| Formula | Case | Functional | Remark | Interatomic potential energy U(r) at r = 0.3 Å [eV] | Interatomic potential energy U(r) at r = 0.35 Å [eV] | Interatomic potential energy U(r) at r = 0.4 Å [eV] | Interatomic potential energy U(r) at r = 0.45 Å [eV] | Interatomic potential energy U(r) at r = 0.5 Å [eV] | Interatomic potential energy U(r) at r = 0.6 Å [eV] |
|---|---|---|---|---|---|---|---|---|---|
| single gas-phase pair of neutral Ti and Cs atoms | lowest-energy electronic solution found, vs. two non-interacting atoms | scalar-relativistic Hartree-Fock | not checked against measurements | 7730.1 | 5233.5 | 3694.7 | 2696.8 | 1984.5 | 1097.5 |